When the reaction SiCl4(g) + H* → SiCl3* + HCl(g) (exchange with a surface group; the two bonds swap partners) at a surface Si atom on H-terminated Si(111) (computational cell spanning 1.15 nm^2) is calculated with transition-state theory on HSE06-D3(BJ)//r²SCAN+rVV10 with a CCSD(T) cluster correction (remark: not checked against measurements), the log10 of the first-order rate constant in s⁻¹ for barrier crossing from the adsorbed state at 800 °C is -0.6 and the log10 of the first-order rate constant in s⁻¹ for barrier crossing from the adsorbed state at 1000 °C is 1.5.